DFT-HSE06 gives Pt_Al in alpha-aluminum(III) oxide (charge +2, spin 1/2, about C1 symmetry, nucleus: O with 3 Al at 1.91 to 2.10 Å and 1 Pt at 1.96 Å, 1.96 Å from the atom with the most spin) an isotropic ¹⁷O hyperfine coupling a of -2.77 MHz, an axial ¹⁷O hyperfine coupling b (A∥ = a + 2b) of -5.51 MHz, a quadrupole coupling eQVzz/h of ¹⁷O of -6.45 MHz, a field-gradient asymmetry η of 0.45, a net spin on the atom (in its Voronoi cell) of 0.026 electrons and a net p spin on the atom (in its PAW sphere) of 0.021 electrons. PBEsol on HSE06 geometries gives the N_O-Al_Hf complex in ferroelectric orthorhombic hafnium(IV) oxide (charge -1, spin 1/2, on the O site with 3 Hf at a mean 2.10 Å, about C1 symmetry, nucleus: O with 3 Hf at 2.02 to 2.10 Å, 2.9 Å from the atom with the most spin) (remark: the electron may be partly the host's own) an isotropic ¹⁷O hyperfine coupling a of -5.79 MHz, an axial ¹⁷O hyperfine coupling b (A∥ = a + 2b) of -3.17 MHz and a net spin on the atom (in its Voronoi cell) of 0.020 electrons. DD-PBE0 on HSE06 geometries predicts that the Hf_Zr-Al_Zr complex in monoclinic zirconium(IV) oxide (charge 0, spin 1/2, about C1 symmetry, nucleus: O with 3 Zr at 2.03 to 2.18 Å, 2.97 Å from the atom with the most spin) (remark: a lower, rearranged state exists) has an isotropic ¹⁷O hyperfine coupling a of -3.13 MHz, an axial ¹⁷O hyperfine coupling b (A∥ = a + 2b) of -3.86 MHz, a quadrupole coupling eQVzz/h of ¹⁷O of -0.93 MHz and a net spin on the atom (in its Voronoi cell) of 0.021 electrons. PBEsol on HSE06 geometries predicts that the Mg_Hf-C_O complex in ordered Hf0.5Zr0.5O2 (space group Pc, no. 7) (polar orthorhombic phase, Hf and Zr in alternate (001) planes, charge +1, spin 1/2, on the O site with 2 Hf and 1 Zr at a mean 2.11 Å, about C1 symmetry, nucleus: O with 1 C at 1.38 Å, 1 Mg at 2.12 Å, 1 Zr at 2.31 Å and 1 Hf at 2.67 Å, 1.38 Å from the atom with the most spin) (remark: this charge is never the stable one) has an isotropic ¹⁷O hyperfine coupling a of -8.35 MHz, an axial ¹⁷O hyperfine coupling b (A∥ = a + 2b) of -18.3 MHz, a quadrupole coupling eQVzz/h of ¹⁷O of -6.83 MHz and a net spin on the atom (in its Voronoi cell) of 0.110 electrons.